Simulation summary

r²SCAN+D3(BJ)-ATM gives In₂Ca₂S₅ [P-3m1, No. 164] (remark: without LO-TO splitting) a top zone-centre optical mode of 421 cm⁻¹.
r²SCAN-L predicts that RuGe [P6/mmm, No. 191] (with the lattice vectors of FeGe) has a density of electronic states g(E) within roughly 0.2 eV on either side of the Fermi level of 0.985 states/eV per atom, an electron spin polarization in an energy window around E_F of -21.54 % and a maximum local spin moment of 0.474 Bohr magnetons.